Task: estimate the r2SCAN, against HSE06's band edges result for interstitial Fe in Zr3TiO8 (I-42m).
Answer: defect's donor level, below the conduction-band bottom 1.15 eV and defect's deepest level, from the nearer band edge 2.19 eV

Q: What does a hydrogen-like model (on r2SCAN's band mass) give for Ag<sub>i</sub> in antifluorite Mg<sub>2</sub>C (remark: a hydrogen-like estimate)?
A: The defect's donor level, below the conduction-band bottom is 0.02 eV and the defect's deepest level, from the nearer band edge is 0.02 eV.